Calculated properties

We ran HSE06 on r2SCAN geometries on an O atom (neighbours Zn at 1.94 Å (which has 5 O), Zn at 1.95 Å (4 O), In at 2.08 Å (4 O); 3.11 Å from the defect) at an O vacancy holding one H (charge 0; as H on metal; the missing O was bonded to 1 In, 1 Ga and 1 Zn; nearest metals Ga at 1.8 Å, In at 2.0 Å, Zn at 2.5 Å, Zn at 2.8 Å and Ga at 3.6 Å) in InGaZnO₄ (amorphous) (remark: not checked against measurements; a learned potential made the glass; it may ionize in a larger cell; this form is never the stable one in HSE06) and found that its isotropic ¹⁷O hyperfine coupling is -68.0 MHz, its principal ¹⁷O hyperfine value (smallest in size) is -49.0 MHz, its principal ¹⁷O hyperfine value (middle in size) is -50.0 MHz and its principal ¹⁷O hyperfine value (largest in size) is -104 MHz.